{"compound": "Bi2PTe3", "space_group": "Cm, No. 8", "method": "r²SCAN+D3(BJ)", "D(E) averaged from about 0.4 eV below to about 0.4 eV above E_F [states/eV per atom]": 0.135}
{"compound": "NpSi2", "space_group": "C2/c, No. 15", "system": "+3% biaxial strain in the (001) plane", "method": "DFT-PBEsol", "D(E) averaged from about 0.4 eV below to about 0.4 eV above E_F [states/eV per atom]": 1.923, "mean in-plane stress σ_∥ (positive = tensile) [GPa]": 5.265}
{"compound": "MoSiZr", "space_group": "Pnma, No. 62", "system": "-0.75% biaxial strain in the (001) plane", "method": "DFT-r2SCAN", "D(E) averaged from about 0.4 eV below to about 0.4 eV above E_F [states/eV per atom]": 0.435, "E_strain [meV per atom]": 2.411, "mean in-plane stress σ_∥ (positive = tensile) [GPa]": -2.928}
{"compound": "Al7Ba2CdIr2", "space_group": "P2/m, No. 10", "method": "DFT-HSE06", "D(E) averaged from about 0.4 eV below to about 0.4 eV above E_F [states/eV per atom]": 0.353}
{"compound": "Ge5S2Se8", "space_group": "C2/m, No. 12", "method": "rev-vdW-DF2", "D(E) averaged from about 0.4 eV below to about 0.4 eV above E_F [states/eV per atom]": 0.351}
{"compound": "Al2GaRh6Zn3", "space_group": "Cmmm, No. 65", "method": "DFT-r2SCAN", "D(E) averaged from about 0.4 eV below to about 0.4 eV above E_F [states/eV per atom]": 0.272}
{"compound": "NiCo2S4", "space_group": "Fd-3m", "system": "-1% biaxial strain in the (001) plane", "method": "DFT-r2SCAN", "D(E) averaged from about 0.4 eV below to about 0.4 eV above E_F [states/eV per atom]": 0.527, "E_strain [meV per atom]": 2.339, "mean in-plane stress σ_∥ (positive = tensile) [GPa]": -2.457}
{"compound": "Fe2Ni9Pb", "space_group": "P4/mmm, No. 123", "method": "DFT-PBEsol", "D(E) averaged from about 0.4 eV below to about 0.4 eV above E_F [states/eV per atom]": 0.815, "spin polarization near E_F [%]": -41.80, "G_Hill [GPa]": 84.63, "Young's modulus E in the Hill approximation [GPa]": 222.2, "elastic constant C11 [GPa]": 284.6, "elastic constant C12 [GPa]": 154.0}
{"compound": "LaCe2Sn3Bi6", "space_group": "C2/m", "system": "+1% uniaxial strain along [010]", "method": "DFT-r2SCAN", "D(E) averaged from about 0.4 eV below to about 0.4 eV above E_F [states/eV per atom]": 1.360, "E_strain [meV per atom]": 0.420, "uniaxial stress (+ tensile, − compressive) [GPa]": 0.454}
{"compound": "K4NiO4", "space_group": "C2/m", "system": "spins alternating (010) planes", "method": "DFT-PBEsol", "D(E) averaged from about 0.4 eV below to about 0.4 eV above E_F [states/eV per atom]": 0.664, "maximum site-projected spin moment [Bohr magnetons]": 0.882, "energy with respect to the ferromagnetically initialized state [meV per Ni atom]": 33.99}
{"compound": "Pt4Ni3PdAu4In4", "space_group": "I4mm", "method": "DFT-PBEsol", "D(E) averaged from about 0.4 eV below to about 0.4 eV above E_F [states/eV per atom]": 0.407}
{"compound": "SSe3TaW", "space_group": "C2/m, No. 12", "method": "vdW-DF2", "D(E) averaged from about 0.4 eV below to about 0.4 eV above E_F [states/eV per atom]": 0.514}
{"compound": "NiRuAl3", "space_group": "Cmmm", "method": "OFR2", "D(E) averaged from about 0.4 eV below to about 0.4 eV above E_F [states/eV per atom]": 0.457}
{"compound": "Al4AsGa2N5", "space_group": "P3m1, No. 156", "method": "DFT-r2SCAN", "D(E) averaged from about 0.4 eV below to about 0.4 eV above E_F [states/eV per atom]": 0.151}
{"compound": "Al4Co5NiTi2", "space_group": "I4/mmm, No. 139", "system": "+1.5% uniaxial strain along [001], other dimensions held", "method": "HISS", "remark": "doubtful: the cells may differ in a second way, such as a distortion that only some of them made, so their differences needn't come from the stated change", "D(E) averaged from about 0.4 eV below to about 0.4 eV above E_F [states/eV per atom]": 0.355, "E_strain [meV per atom]": -6.972, "uniaxial stress (+ tensile, − compressive) [GPa]": -1.618}
{"compound": "VMo3S7Se", "space_group": "P3m1", "method": "rVV10", "D(E) averaged from about 0.4 eV below to about 0.4 eV above E_F [states/eV per atom]": 0.148, "spin polarization near E_F [%]": -35.55, "maximum site-projected spin moment [Bohr magnetons]": 0.790}